NbAl₃ (space group I4/mmm), Sc in solid solution, chemical potentials bounded by the elemental phases or spontaneous vacancy formation, competing compounds not considered by PBEsol on r2SCAN geometries (remark: the same calculation in r2SCAN missed its lab check) → Nb-rich equilibrium activation enthalpy of diffusion via V_Al, with its most stable site as the zero of energy 2.91 eV, equilibrium activation energy Q for diffusion via Al vacancies in the Al-rich limit, measured from its lowest-energy site 5.28 eV
PtAl2 (space group Fm-3m), dissolved Bi, rich limits set by the pure elements or spontaneous vacancies, ignoring other compounds by PBEsol on r2SCAN geometries (remark: the same calculation in r2SCAN missed its lab check) → Pt-rich equilibrium activation enthalpy of diffusion via V_Al, with its most stable site as the zero of energy 1.67 eV, equilibrium activation energy Q for diffusion via Al vacancies in the Al-rich limit, measured from its lowest-energy site 4.22 eV